Calculated properties

At the r²SCAN-D4//ωB97X-D3(BJ) level, the gas-phase dissociative ionization e⁻ + [AlH3]2 → AlH3⁺ + AlH3 + 2 e⁻ (remark: not checked against measurements) shows a thermochemical threshold energy at 0 K of 11.75 eV. At the ωB97M-V//ωB97X-D3(BJ) level, the gas-phase dissociative electron attachment e⁻ + WF6(NMe3) → WF6⁻ + NMe3 (remark: not checked against measurements) shows a thermochemical threshold energy at 0 K of -2.70 eV. At the ωB97M-V//ωB97X-D3(BJ) level, the ionizing electron–WCl$_5$(SH) collision producing WCl$_5$ + SH⁺ + 2e in the gas phase (remark: not checked against measurements) shows a thermochemical threshold energy at 0 K of 11.51 eV. According to r²SCAN-D4//ωB97X-D3(BJ), the gas-phase ion-pair formation e⁻ + SiHMe(OEt)2 → SiH(OEt)2⁺ + CH3⁻ + e⁻ (remark: not checked against measurements) has a thermochemical threshold energy at 0 K of 10.13 eV.